Simulation summary

According to RPBE + dilute-defect thermodynamics, dipalladium silicide (P-62m) (0.2 at.% Si-rich) (remark: the same calculation in r2SCAN missed its lab check on diffusion in compounds; the crystal distorts easily, so it may depend on the cell) has an effective diffusion activation energy, Pd vacancy mechanism, c direction, 300 °C, including vacancy formation and migration of 1.30 eV, an effective diffusion activation energy, Si vacancy mechanism, c direction, 300 °C, including vacancy formation and migration of 1.78 eV, an effective activation energy of Pd interstitial diffusion along the c axis at 300 °C (formation + migration) of 2.05 eV and an effective activation energy of Si interstitial diffusion along the c axis at 300 °C (formation + migration) of 0.00 eV.